Crystal & Case & Method & Remark & r(O-C) [Å] & r(O-Si) [Å] & d(H···A) of the H-bond accepted from O [Å] & Vertical offset Δz from the highest non-H atom of the pre-adsorption surface [Å] \\
\hline
(101)-oriented α-cristobalite SiO$_2$ with a single-silanol surface concentration of 4.9 × 10¹⁴ cm⁻² & O atom (in C7H9O2Si; bonded to C and Si; accepting an H bond from O) of the adsorbed product of the step O-SiPh(OMe)2* + H2O → O-SiPh(OH)(OMe)* + MeOH (earlier: SiPh(OMe)3 binds at O-H and loses OMe as MeOH), coverage 0.61 per nm² & r2SCAN+rVV10 & the product may have lower forms & 1.44 & 1.64 & 1.98 & 1.4 \\